- BaPbHf2S6 (P4/mmm, No. 123), in the unit cell of BaPbTi2S6: GGA-PBEsol mean distance to the closest neighbouring atom 2.555 Å, average distance from the Hf site to its 6 nearest neighbors 2.367 Å
- PbMn2SeTe2 (Imm2), on the lattice of PbMg2SeTe2: r²SCAN mean distance to the closest neighbouring atom 2.756 Å, average distance from the Mn site to its 4 nearest neighbors 2.744 Å
- NaYBiI (P4/mmm, No. 123), in the unit cell of NaLaBiI: GGA-PBE mean distance to the closest neighbouring atom 3.291 Å, average distance from the Y site to its 6 nearest neighbors 3.309 Å
- Fe6CoPdNi2 (P4mm, No. 99), uniaxial strain ∥ [100]: +3%, transverse dimensions constant: GGA-PBEsol mean distance to the closest neighbouring atom 2.480 Å, minimum first-shell distance around Co 2.416 Å, d_max from Co to its first coordination shell 2.719 Å
- Sr2TiMnO6 (Fm-3m, No. 225), -1.2% biaxial strain parallel to (001): LDA (remark: doubtful: the cell may not be fully relaxed) mean distance to the closest neighbouring atom 2.020 Å, minimum first-shell distance around Ti 1.906 Å, d_max from Ti to its first coordination shell 1.948 Å, ε_⊥ (normal to the (001) plane) 0.807 %
- NbSeSI2, 2D sheet: GGA-PBEsol mean distance to the closest neighbouring atom 2.533 Å, thickness t measured between outermost atomic centres 4.352 Å, a 7.054 Å, b-axis length 11.77 Å, average distance from the I site to its 2 nearest neighbors 2.937 Å
- Sb2S3 (C2/m, No. 12), uniaxial strain ∥ [100]: -4.5%, transverse dimensions constant: PBE+D3(BJ) mean distance to the closest neighbouring atom 2.510 Å, minimum first-shell distance around S 2.485 Å, d_max from S to its first coordination shell 2.656 Å
- HfZrNb2O8 (Pmm2, No. 25), under biaxial strain of +2.25% in the (001) plane, other dimensions fixed: GGA-PBE mean distance to the closest neighbouring atom 2.070 Å, minimum first-shell distance around Nb 2.056 Å, d_max from Nb to its first coordination shell 2.062 Å
- InBiNF (P3m1), on the lattice of AuBiNF: PBE+D3(BJ) mean distance to the closest neighbouring atom 2.141 Å, average distance from the In site to its 3 nearest neighbors 2.108 Å
- GeZn2O3 (P3m1), on the lattice of CdZn2O3: GGA-PBE mean distance to the closest neighbouring atom 2.042 Å, average distance from the Ge site to its 4 nearest neighbors 2.220 Å
- BaSrTi2O6 (Cm), +5.4% shear strain between [100] and [010]: GGA-PBE mean distance to the closest neighbouring atom 2.048 Å, minimum first-shell distance around Sr 2.645 Å, d_max from Sr to its first coordination shell 3.052 Å
- InAlPAs (R3m), +2% biaxial strain in the (0001) plane, other dimensions held: GGA-PBEsol mean distance to the closest neighbouring atom 2.497 Å, minimum first-shell distance around In 2.571 Å, d_max from In to its first coordination shell 2.597 Å
- α-Sn2P2O7, under biaxial strain of +3% in the (001) plane, other dimensions fixed: GGA-PBEsol mean distance to the closest neighbouring atom 1.648 Å, minimum first-shell distance around Sn 2.149 Å, d_max from Sn to its first coordination shell 2.237 Å
- In2Ag3Sn2 (C2/m), +0.75% shear strain between [100] and [010]: GGA-PBE mean distance to the closest neighbouring atom 2.951 Å, minimum first-shell distance around Ag 2.932 Å, d_max from Ag to its first coordination shell 2.991 Å
- ScBO3 (R-3c), on the lattice of AlBO3: GGA-PBE mean distance to the closest neighbouring atom 1.463 Å, average distance from the Sc site to its 6 nearest neighbors 1.970 Å
- InGaAsSb (Pm, No. 6), in the unit cell of InGaPSb: GGA-PBEsol mean distance to the closest neighbouring atom 2.521 Å, average distance from the As site to its 4 nearest neighbors 2.535 Å